LiCsTeBr4Cl2 (space group C2) (8 GPa) was studied in sX-LDA, where its computed Eg (direct) equals 2.712 eV.